| Crystal | Symmetry | System | Functional | Remark | Result |
|---|---|---|---|---|---|
| CuCo₂AlO₄ | C2/m, No. 12 | -1.5% biaxial strain parallel to (001) | GGA-PBEsol | - | density of states within about 0.2 eV of the Fermi level 0.328 states/eV per atom; energy relative to the unstrained cell 5.445 meV/atom; mean in-plane stress, positive in tension -5.721 GPa |
| Mo₃SnS₈ | Pmm2, No. 25 | +1.2% biaxial strain parallel to (010) | PBE+D3(BJ) | - | volume 18.9 Å³ per atom |
| ordered In₀.₅Ga₀.₅As | P3m1, No. 156 | +1.6% biaxial strain parallel to (0001) | r²SCAN | without LO-TO splitting | highest zone-center phonon 256 cm⁻¹ |
| CuGaAsCl | I212121 | - | GGA-PBE | - | formation energy -0.27 eV per atom |
| Hf₄Ni₇Ge₆ | Im3̄m, No. 229 | - | MACE-MPA-0 (machine-learned potential) | - | lowest optical phonon at the zone centre (negative if imaginary) 36.98 cm⁻¹ |
| ordered VSe₀.₂₅Te₁.₇₅ | P3m1, No. 156 | - | rev-vdW-DF2 | - | density of states within about 0.4 eV of the Fermi level 0.591 states/eV per atom; spin polarisation near the Fermi level -15.86 %; largest spin moment on one atom 0.874 μB |
| PtPd₃Ni₂Si₃ | Amm2, No. 38 | +1% axial strain in the [100] direction | GGA-PBEsol | - | density of states within about 0.2 eV of the Fermi level 0.222 states/eV per atom; energy relative to the unstrained cell 0.335 meV/atom; uniaxial stress, positive in tension 0.739 GPa |
| Zn2Ga3AlO8 | R-3m | +1.5% biaxial strain in the (0001) plane | PET-OMat-S+D3(BJ) (machine-learned potential) | - | energy relative to the unstrained cell 5.317 meV/atom; mean in-plane stress, positive in tension 5.366 GPa |
| VMo₂NiSi₂ | Pmma, No. 51 | - | SevenNet-0 (machine-learned potential) | - | volume 13.6 Å³ per atom |
| PbSi₄CGe₄ | Imm2, No. 44 | +2% biaxial strain parallel to (001) | PET-MAD-S 1.6 (machine-learned potential) | - | volume 21.0 Å³ per atom |
| ordered In₀.₅Ga₀.₅N | P4̄m2, No. 115 | +1% biaxial strain parallel to (001) | PBE+D4 | - | volume 13.5 Å³ per atom |
| Ga₂Se₂Te | R3m, No. 160 | - | MS2 | - | calculated band gap 0.00 eV |
| ordered AlP₀.₅As₀.₅ | Pmn2₁, No. 31 | - | HSE | - | calculated band gap 2.09 eV |
| B₄AlNSb₄ | R3m, No. 160 | - | GGA-PBEsol | - | lowest optical phonon at the zone centre (negative if imaginary) 42.70 cm⁻¹ |
| ordered In₀.₇₅Ga₀.₂₅Se₀.₇₅S₀.₂₅ | - | free-standing 2D crystal, biaxially strained in plane by -0.75% | r²SCAN | - | energy relative to the unstrained cell 1.036 meV/atom; mean in-plane stress, positive in tension -0.626 N/m |
| cubic double perovskite La₂MnCoO₆ | Fm3̄m, No. 225 | - | PET-OMat-S (machine-learned potential) | - | lowest optical phonon at the zone centre (negative if imaginary) -207.2 cm⁻¹ |
| ordered Ge₀.₂₅Si₀.₇₅C | R3m, No. 160 | at 15 gigapascals | GFN1-xTB (tight binding) | - | volume 10.7 Å³ per atom |
| Ge₂SiN₄ | P2₁/m, No. 11 | -1.5% biaxial strain parallel to (001) | GGA-PBE | - | longest distance from Ge to its first shell of neighbours 1.861 Å; strain normal to the (001) plane 1.101 % |
| SnSSe | - | free-standing 2D crystal | GGA-PBE | - | ionization energy 6.19 eV |
| Ta₂Be | I4/mcm, No. 140 | constrained to the Ta₂Ni lattice | GGA-PBEsol | - | mean distance to the nearest neighbour 2.540 Å; mean distance from the Be site to its 10 nearest neighbours 2.567 Å |
| beta-AuCd | - | +1% biaxial strain parallel to (110) | PET-OMAD-S (machine-learned potential) | - | energy relative to the unstrained cell 1.586 meV/atom; mean in-plane stress, positive in tension 1.353 GPa |
| ordered Mg₀.₂Zn₀.₈S | I4̄, No. 82 | - | GGA-PBEsol | - | formation energy -0.93 eV per atom |
| CaTi₂ZrO₆ | Fm3̄m, No. 225 | - | GGA-PBEsol | - | density of states within about 0.2 eV of the Fermi level 0.526 states/eV per atom |
| AgVP₂ | R3̄m, No. 166 | - | vdW-DF-C09 | - | lowest optical phonon at the zone centre (negative if imaginary) -44.93 cm⁻¹ |